Within r2SCAN, La_Si in the Ru(0001)/a-SiO2/Ru(0001) stack with 1.1 excess O per nm² (8.6 Å from the electrode's outer plane at interface 1, in the amorphous SiO2, at a site bonded to 4 O, 10.5×10¹³ per cm²) (remark: one site in one model) is found to have a q at E_F of the electrode of -1 e, an electrons donated by the defect to the electrode (Bader) of -0.55, a Bader charge of the La atom of 2.20 e and a shortest bond length of the La atom, to O of 2.24 Å.
Within ωB97M-V//ωB97X-D3(BJ), the gas-phase ion-pair formation e⁻ + MoO2(OMe) → MoO2⁻ + OCH3⁺ (rearranged) + e⁻ (remark: not checked against measurements) is found to have a thermochemical threshold E_th(0 K) of 9.46 eV.
Within transition-state theory on optB88-vdW//r2SCAN+rVV10, the reaction O-H* + InMe3 → O-InMe2* + CH4 (InMe3 = trimethylindium) at a full inhibitor layer of (dimethylamino)trimethylsilane (bound by SiMe3(NMe2) + H* → SiC3H9* + C2H7N; 2.8 per nm²) on amorphous SiO2 with 4.1 OH per nm² (1.45 nm² cell, gas at 10 Pa) (remark: not checked against measurements; one patch of a glass that a learned potential made; the slab has a lower form; with estimated vibrations) is found to have an Arrhenius activation energy of the surface reaction starting from the adsorbed state at 250 °C of 1.28 eV, a log k (base 10, k in s⁻¹) for the surface reaction from the adsorbed state at 250 °C of -2.9, a log10(k_rev/s⁻¹) at 250 °C of -4.1 and a log10 γ (γ = reaction probability per collision) at 250 °C of -13.2.
CH2F2 on an initially clean (010) face of NiSi, orthorhombic Pnma cell, shortest axis b (coverage 0.89 per nm², intact) was studied in r2SCAN+rVV10 (remark: not checked against measurements; the thin slab distorts; the surface is metastable, as it has a lower form; at best metastable, as a reacted form is lower in r2SCAN+rVV10), where its binding energy to the surface (negative if bound) equals -0.32 eV.
Within CCSD(T)//PBE0-D3(BJ), the gas-phase reaction SnF4(CO) → SnF4 + CO (remark: not checked against measurements) is found to have a BDE_298 of 20.5 kJ/mol.
Within rev-vdW-DF2, Ru in place of one Si atom 2.7 Å below the Si-terminated hexagonal MoSi2(10-11) surface is found to have a Ru height above the topmost atoms of the clean surface of -2.54 Å, an off-center displacement of Ru of 0.23 Å, a shortest Ru–Si distance of 2.50 Å, a shortest Ru–Mo distance of 2.55 Å, a Bader charge on Ru of -0.60 e and a largest shift in a host atom's position of 0.22 Å.
a free-standing (11-20) film of 3 cation layers cut from α (corundum, R-3c) Al2O3 (indexed on a 4.8 × 4.8 × 13.0 Å cell, bare) was studied in r2SCAN+rVV10 (remark: not checked against measurements; it may have no barrier to the lower form; only metastable), where its mean surface M–(μ_2-O) bond distance equals 1.72 Å, its avg. Bader charge of surface O (CN = 2) equals -1.62 e, its mean surface M–(μ_3-O) bond distance equals 1.84 Å, its avg. Bader charge of surface O (CN = 3) equals -1.65 e, its mean surface M–(μ_4-O) bond distance equals 1.97 Å and its avg. Bader charge of surface O (CN = 4) equals -1.68 e.
a free-standing (100) film of 8 cation layers cut from anatase (I41/amd) TiO2 (at -2% biaxial strain, bare) was studied in PBEsol on r2SCAN+rVV10 geometries (remark: not checked against measurements), where its specific surface energy (mean of both faces, relative to the equally strained crystal) equals 0.65 J/m^2 and its magnitude of the vacuum potential step across the slab equals 0.00 eV.
Within r2SCAN+rVV10, the reaction CH3* → CH3(g) (desorption of a radical) at a surface N adatom on N-adatom-decorated InN(0001)-(2×2) covered with H apart from the reacting site (a neighbouring In bears H, 1.30 nm² cell) is found to have a length of the N-C bond before it breaks of 1.47 Å.
Within ωB97X-D3(BJ), gaseous Ti(SiH2CH3)Cl3 is found to have a dipole moment μ of 1.34 D.
inward diffusion of N at the Al/Sc-terminated Al3Sc(111) surface (1.1 N atoms/nm², from its most stable site up to 2.15 Å deep to that 2.15 to 4.3 Å deep) was studied in r2SCAN+rVV10 + harmonic transition-state theory on rescaled rev-vdW-DF2 geometries and vibrations (remark: not checked against measurements), where its decimal logarithm of the rate constant k in reciprocal seconds at 200 °C equals -2.6, its decimal logarithm of the rate constant k in reciprocal seconds at 300 °C equals 0.1 and its decimal logarithm of the rate constant k in reciprocal seconds at 400 °C equals 2.0.
Cu2Sb (P4/nmm) ((100) top surface, current along [010], single crystal with fully diffuse surfaces) was studied in r2SCAN + a Boltzmann size-effect model (remark: not checked against measurements; its bulk resistivity comes from a calculation that missed its lab check), where its ρ(295 K) of a square wire, w = h = 5 nm equals 29.2 micro-ohm cm, its ρ(295 K) of a square wire, w = h = 10 nm equals 18.8 micro-ohm cm and its ρ(295 K) of a square wire, w = h = 20 nm equals 13.5 micro-ohm cm.
Within rev-vdW-DF2, the reaction HN(CH3)2* → N(CH3)2* + H* on Si-terminated C49-TiSi2(021) (axes a < c < b) (remark: not checked against measurements) is found to have a ΔE_r (each adsorbed species calculated separately) of -0.52 eV.
Within RPBE on r2SCAN+rVV10 geometries, one Ru atom on free-standing monolayer 1H-MoS2 with one S vacancy in the upper face, at 2% biaxial tension (remark: the same calculation in r2SCAN+rVV10 missed its lab check) is found to have a binding energy at the most stable site, relative to the free atom (positive = bound) of 4.10 eV, a saddle-point energy for permeation relative to the free atom of -0.95 eV, an energy change from an adatom on the pristine sheet to the most stable site of -1.74 eV and an energy at the through-sheet saddle point with respect to an adatom on the defect-free sheet of 1.41 eV.
Within RPBE, a single Rh adatom on Rh(111) with 1.5% in-plane biaxial tension (remark: the same calculation in r2SCAN+rVV10 missed its lab check on metal adatoms; functionals disagree on its spin) is found to have an energy change on adsorbing an isolated atom on the surface (negative if bound) of -3.694 eV.
the reaction Ru(CH2CHCHCH2)(PhEt)* + O* → Ru(CH2CHCHCH)(PhEt)* + OH* on Ru(10-11) (PhEt: ethylbenzene) was studied in rev-vdW-DF2 (remark: this method missed its lab check), where its activation barrier with respect to the separately adsorbed reactants equals 1.53 eV.
Within rev-vdW-DF2//r2SCAN+rVV10, the reaction Zr(NMe2)4 → C8H23N4Zr* + H* (by C-H scission; Zr(NMe2)4 = tetrakis(dimethylamido)zirconium) at a full inhibitor layer of aniline (bound by aniline → C6H6N* + ½ H2; 2.0 per nm²) on clean (110) facet of W (1.48 nm² cell) (remark: not checked against measurements) is found to have an apparent activation energy relative to the separated reactants of -0.31 eV, a ΔE‡ shift of the TS level by the inhibitor (inhibited − uninhibited, best site on each) of 2.90 eV and an energy change of reaction from isolated reactants to adsorbed products of -1.17 eV.
an extra Bi atom in amorphous Ta2N (relaxed from the largest voids, mean over sites) was studied in r2SCAN (remark: not checked against measurements; a learned potential made the glass; the glass settled further at some sites), where its solution energy relative to bulk Bi equals 1.09 eV.
the gas-phase reaction TiCl3(OEt) → TiCl3 + OEt was studied in CCSD(T)//PBE0-D3(BJ) (remark: not checked against measurements), where its BDE_298 equals 412.4 kJ/mol.
Within r2SCAN ΔSCF on r2SCAN+rVV10 geometries, a C atom (in C2H7N, which has no bond to the surface; bonded to 3 H and N; one of 2 alike) of reacted Sn(NMe2)4 (split into C6H20N3Sn (with H2 from the slab, with no bond to the surface) and C2H7N (with H from the slab, with no bond to the surface)) on (111) surface of TiN with a full oxygen overlayer where the next nitrogen layer would lie and hydrogen on every third oxygen atom (coverage 1.08 per nm²) (remark: not checked against measurements; an idealized termination; other products may be lower; the hole is probably overscreened in this small cell) is found to have a C 1s core-electron binding energy shift (ΔCEBE) relative to C attached to 3 H and one N in gaseous TDMASn, corrected by adding the work function of the surface without adsorbates of -1.27 eV and a final-state (screening) part of the C 1s shift (relative to C bonded to 3 H and N in gaseous Sn(NMe2)4, after adding the adsorbate-free surface's work function) of -1.02 eV.
A Ba dopant on an Y site (Ba_Y) in cubic Y2O3 (on the 8a site with 6 O neighbours at a mean 2.28 Å, with the pure elements as reservoirs) was studied in HSE06 (remark: a hybrid suits this metal reservoir poorly; not checked against measurements), where its formation energy with the Fermi level at midgap equals 4.14 eV, its ground-state defect charge for E_F − E_V = E_g/2 equals -1 e, its formation energy at the VBM for charge state +1 equals 5.69 eV, its formation energy at the VBM for charge state 0 equals 6.20 eV and its formation energy at the VBM for charge state -1 equals 6.97 eV.
The reaction OH(surface) + HBr(g) → Br(surface) + H2O(g) on hydroxylated m-HfO2(-111) (2.3 terminal and 2.3 bridging OH nm⁻²) after exchange of 1.5 OH nm⁻² for Br (1.31 nm² cell) was studied in r2SCAN+rVV10 (remark: not checked against measurements), where its cumulative average reaction energy up to this coverage, starting from zero equals -0.65 eV and its ΔE_r averaged over the coverage interval starting at 0.8 nm⁻² and ending at this coverage equals -0.63 eV.
Within r2SCAN ΔSCF on r2SCAN+rVV10 geometries, a surface Si atom (bonded to 3 Co and 3 Si, and to O of the adsorbate; level with the adsorbate-free surface's top heavy atom) beside intact adsorbed AlMe2(OiPr) on uncovered (111) face of CoSi2 with a terminal silicon–cobalt–silicon trilayer (coverage 0.91 per nm²) (remark: its lab check passed, but had no case like this; at best metastable, as a reacted form is lower) is found to have an E_B(Si 2p3/2) (E_F = 0, calibrated to one experimental line) of 99.67 eV, a ΔE_B(Si 2p3/2) relative to the substrate line of 0.28 eV, an initial-state term of ΔE_B(Si 2p3/2) relative to the substrate line of 0.20 eV and a final-state relaxation term in BE(Si 2p3/2) − BE(substrate Si 2p3/2) of 0.08 eV.
B on C's site next to B on Si's site in 4H-SiC (P63mc) (4H polytype, charge -1, spin 1/2, on the hexagonal site of Si and the quasi-cubic site of C, about Cs symmetry, nucleus: Si with 4 C at 1.88 to 1.90 Å, 4.65 Å from the atom with the most spin, mean of 2 alike) was studied in DD-PBE0 on HSE06 geometries (remark: the isotropic part lacks core polarization), where its ²⁹Si isotropic hf coupling (A_xx + A_yy + A_zz)/3 equals -21.7 MHz and its anisotropic ²⁹Si hyperfine constant b (A∥ = a + 2b) equals -3.90 MHz.
Within ωB97M-V//ωB97X-D3(BJ), the gas-phase dissociation TiBr4 → TiBr3 + Br (remark: not checked against measurements; unsure, as CCSD(T) disagrees) is found to have a bond dissociation energy (BDE) at 0 K of 2.84 eV.
Within PBEsol on r2SCAN geometries, interstitial Ru in amorphous HfSiO4 (charge +2, Fermi level at mid-gap, mean over cells' lowest sites) (remark: not checked against measurements; a learned potential made the glass; this method may prefer other sites) is found to have a solution energy relative to bulk Ru of 4.05 eV and an incorporation energy relative to an isolated Ru atom of -3.71 eV.
Within HSE06 on r2SCAN geometries, a Zn atom (neighbours O at 1.88, 1.90, 1.94 and 2.22 Å; H at 1.85 Å; nearest metal Zn at 2.88 Å; 1.85 Å from the defect) at interstitial H (charge 0; as H on metal; nearest metals Zn at 1.8 Å, Zn at 1.8 Å, In at 3.6 Å, In at 3.6 Å and Zn at 3.6 Å) in amorphous ternary oxide containing indium and zinc in a mole ratio of 1 to 1 (remark: a learned potential made the glass; the isotropic part lacks core polarization; this form is never the stable one in HSE06) is found to have an isotropic ⁶⁷Zn hyperfine coupling constant of -46.0 MHz, a ⁶⁷Zn hyperfine tensor eigenvalue closest to zero of -30.6 MHz, a zinc-67 principal hyperfine parameter A of intermediate magnitude of -51.2 MHz and a largest-magnitude principal component of the zinc-67 hyperfine interaction of -56.2 MHz.
hydroxylated β-Ga2O3(010), with 5.8 terminal OH and 5.8 bridging OH per nm², after replacing 2.9 OH per nm² by Br (1.37 nm² cell) was studied in r2SCAN+rVV10, where its N_broken (back bonds, per cell) equals 0.0.
Within scalar-relativistic r2SCAN, a two-atom system of uncharged Re and Au in free space (lowest electronic state found, relative to the separate atoms) (remark: not checked against measurements) is found to have an energy relative to the separated atoms at R = 1 Å of 318.3 eV.
the gas-phase reaction InF(OH)2 → In(OH)2 + F was studied in r2SCAN-D4//PBE0-D3(BJ) (remark: not checked against measurements), where its BDE_298 equals 437.6 kJ/mol.
An In atom (neighbours O at 2.04, 2.07, 2.09, 2.13 and 2.39 Å; nearest metal Zn at 3.04 Å; 4.72 Å from the defect) at an O vacancy (charge +1; the missing O was bonded to 1 In and 2 Ga; nearest metals Ga at 1.6 Å, Ga at 2.0 Å, In at 2.5 Å, Zn at 3.4 Å and Zn at 3.5 Å) in In-Ga-Zn oxide (amorphous, 2:1:2 metal atomic ratio) was studied in HSE06 on r2SCAN geometries (remark: a learned potential made the glass; the structure isn't a minimum in HSE06; it may ionize in a larger cell; this form is never the stable one in HSE06), where its spin-up minus spin-down s-electron count in the atomic PAW sphere equals 0.001 electrons, its p-orbital spin population in the atom's PAW sphere equals 0.000 electrons and its d-projected spin population within the atomic PAW sphere equals 0.000 electrons.
Within r2SCAN, an O atom (bonded to 3 In and 1 Zn; 2.56 Å from the defect) at an O vacancy holding one H (charge +1; as H on metal; the missing O was bonded to 1 In and 2 Zn; nearest metals Zn at 1.5 Å, Zn at 1.6 Å, In at 2.5 Å, Ga at 2.9 Å and Zn at 3.4 Å) in low-density a-InGaZnO4 (ρ = 5.53 g/cm³) (remark: such values missed their lab check; a learned potential made the glass; the sign means little, as η is near 1) is found to have a C_Q(¹⁷O) of -2.24 MHz and an EFG tensor asymmetry of 0.93.